DFT results

half-Heusler LuNiBi, -1.5% biaxial strain in (001), no Poisson relaxation by HSE06 → calculated band gap 0.20 eV
D022 NbAl3 [#139] by PBEsol → bulk modulus 134 GPa
CdZnTe2 [#156] by PBEsol → electron effective mass 0.07 m_e
Pb2OFCl [#67], (001) plane strained biaxially by +2.4% by MACE-MPA-0 (machine-learned potential) → energy relative to the unstrained cell 4.664 meV/atom, mean in-plane stress, positive in tension 1.329 GPa
CaZnO2 [#166] by MACE-MPA-0 (machine-learned potential) → formation energy -2.21 eV/atom
Au4C3 [#166] by PBE → formation energy 1.64 eV/atom
Hf3SnO8 [#38] by SevenNet-l3i5 (machine-learned potential) → volume 11.5 Å³/atom
LuNbO2Se2 [#115], at a pressure of 8 GPa by LDA → volume 16.6 Å³/atom
ScNb3 [P2/m], -2% uniaxial strain along [100] by PET-OMat-S (machine-learned potential) → volume 19.1 Å³/atom
KAlF4 [I-4m2] by PET-MAD-S 1.6 (machine-learned potential) → elastic constant C44 8.95 GPa
Ba2AgSb [#225], (110) plane strained biaxially by +0.5% by PBE+D3(BJ) (remark: without LO-TO splitting) → highest zone-center phonon 97 cm-1
SnGeN2 [#122] by PBE → density of states within about 0.2 eV of the Fermi level 0.022 states/eV per atom